HSE06 on r2SCAN geometries run on amorphous Ga-Zn oxide (Ga:Zn = 1:5), Zn atom (bonded to 4 O; 3.34 Å from the defect) at interstitial H (charge -1; as H on metal; nearest metals Zn at 1.7 Å, Zn at 2.0 Å, Zn at 2.4 Å, Zn at 2.5 Å and Zn at 2.9 Å) (remark: such values missed their lab check; a learned potential made the glass; usually not the lowest form at this charge) finished: ⁶⁷Zn quadrupolar coupling constant C_Q = 24.7 MHz
HSE06 on r2SCAN geometries run on amorphous In-Ga-Zn oxide (In:Ga:Zn = 5:1:6), Zn atom (bonded to 4 O at 1.92 to 1.99 Å), defect-free, quenched sample 5 (remark: such values missed their lab check; a learned potential made the glass) finished: ⁶⁷Zn quadrupolar coupling constant C_Q = 20.8 MHz
r2SCAN meta-GGA run on amorphous oxide of In and Zn in the atomic ratio 2:1, Zn atom (bonded to 4 O; 2.91 Å from the defect) at interstitial H (charge -1; as H on metal; nearest metals In at 1.9 Å, In at 2.0 Å, Zn at 2.9 Å, In at 3.1 Å and In at 3.1 Å) (remark: such values missed their lab check; a learned potential made the glass; usually not the lowest form at this charge; the sign means little, as η is near 1) finished: ⁶⁷Zn quadrupolar coupling constant C_Q = 20.5 MHz, asymmetry parameter η of the electric field gradient tensor = 0.96
HSE06 on r2SCAN geometries run on amorphous oxide of In and Zn in the atomic ratio 1:1, Zn atom (bonded to 4 O; 3.49 Å from the defect) at interstitial H (charge +1; as a hydroxyl; nearest metals In at 2.4 Å, Zn at 2.4 Å, In at 2.7 Å, Zn at 2.7 Å and In at 2.7 Å) (remark: such values missed their lab check; a learned potential made the glass; the sign means little, as η is near 1) finished: ⁶⁷Zn quadrupolar coupling constant C_Q = -13.5 MHz
r2SCAN meta-GGA run on amorphous oxide of Ga and Zn in the atomic ratio 1:2, Zn atom (bonded to 4 O; to 5 O without the defect; 2.33 Å from the defect) at an O vacancy (charge +2; the missing O was bonded to 1 Ga and 3 Zn; nearest metals Zn at 2.3 Å, Zn at 2.8 Å, Zn at 3.3 Å, Zn at 3.3 Å and Zn at 3.6 Å) (remark: such values missed their lab check; a learned potential made the glass; includes a lasting rearrangement of the glass) finished: ⁶⁷Zn quadrupolar coupling constant C_Q = 33.4 MHz, asymmetry parameter η of the electric field gradient tensor = 0.29
r2SCAN meta-GGA run on InGaZnO₄ with an amorphous structure, Zn atom (bonded to 4 O; 2.45 Å from the defect) at an O vacancy (charge +2; the missing O was bonded to 1 In, 1 Ga and 2 Zn; nearest metals Zn at 1.9 Å, Ga at 2.0 Å, Zn at 2.4 Å, In at 2.5 Å and Ga at 3.2 Å) (remark: such values missed their lab check; a learned potential made the glass) finished: ⁶⁷Zn quadrupolar coupling constant C_Q = -27.5 MHz, asymmetry parameter η of the electric field gradient tensor = 0.87
HSE06 on r2SCAN geometries run on amorphous indium gallium zinc oxide with an atomic ratio of In:Ga:Zn = 1:3:6, Zn atom (bonded to 4 O; 3.19 Å from the defect) at an O vacancy (charge +2; the missing O was bonded to 1 Ga and 3 Zn; nearest metals Zn at 2.3 Å, Zn at 2.5 Å, Zn at 2.6 Å, Ga at 2.8 Å and Zn at 3.2 Å) (remark: such values missed their lab check; a learned potential made the glass; includes a lasting rearrangement of the glass) finished: ⁶⁷Zn quadrupolar coupling constant C_Q = 21.0 MHz
HSE06 on r2SCAN geometries run on amorphous oxide of In and Zn in the atomic ratio 1:2, Zn atom (bonded to 4 O; to 3 O without the defect; 3.73 Å from the defect) at an O vacancy holding two H (charge 0; as two H on metals; the missing O was bonded to 2 In and 1 Zn; nearest metals Zn at 1.8 Å, In at 1.9 Å, In at 2.4 Å, In at 3.1 Å and Zn at 3.6 Å) (remark: such values missed their lab check; a learned potential made the glass) finished: ⁶⁷Zn quadrupolar coupling constant C_Q = 45.4 MHz